formula & symmetry & functional & remark & result \\
\hline
aluminium tantalate & I4$_{1}$md, #109 & DFT (r2SCAN) & - & self-trapped hole (STH) binding energy 0.43 eV; hole polaron level above the VBM 1.91 eV \\
PtGdP & P$\bar{6}$m2, #187 & DFT (r2SCAN) & - & volumetric mass density 10.92 g cm⁻³; energy above the lowest-energy combination of other phases -86 meV/atom; cohesive energy (E$_{coh}$) 5.85 eV per atom; total DOS at the Fermi energy 0.28 per eV per atom \\
ThY$_{3}$P$_{4}$ & C2/m, #12 & DFT (r2SCAN) & - & atomic volume 23.5 Å³ per atom \\
GaP, doped with 10^17.24 cm⁻³ Zn, grown at 710 °C with anion share 0.5 & - & HSE (33% exact exchange) defect energies in mass action & an upper limit & log10 of the compensating charge concentration in cm⁻³ 12 \\